DFT results

[r2SCAN meta-GGA] ScMo4N6 (P-31m): density = 7.25 g/cm³, energy above competing phases = -16 meV/atom, cohesive energy = 5.91 eV/atom
[the study of adsorption in HSE06+D4 (starting from r2SCAN's structures)] delafossite GaCuO2 (R-3m, No. 166), (01-12) face, slab: large: adsorption energy of CO by HSE06+D4 = -0.37 eV
[r2SCAN meta-GGA] Mn2V2Ti (I4/mmm, No. 139), (110) face: surface energy = 2.29 J/m2
[r2SCAN meta-GGA] Al6Na8HSi6O26F (P1, No. 1), (100) face (remark: may be polar): surface energy = 1.24 J/m2
[DFT (PBEsol)] W7Hf (Im-3m, No. 229), (321) face: surface energy = 3.60 J/m2
[r2SCAN, of the electrons alone, at long wavelengths] X1-Er2SiO5: refractive index = 1.867, birefringence = 0.027; vs lab value: Er2SiO5 (C2/c): refractive index 1.807 (at 589 nm, least principal value)
[band alignment in G0W0 (on r2SCAN's bands)] MoNbInO7 (P21/m, No. 11), (001) face: ionisation energy by G0W0 = 10.00 eV, electron affinity by G0W0 at the most stable face = 6.94 eV
[r2SCAN+rVV10] RhPr3Te4 (P32, No. 145) (remark: 4f moments left out): net moment = 0.00 μB/atom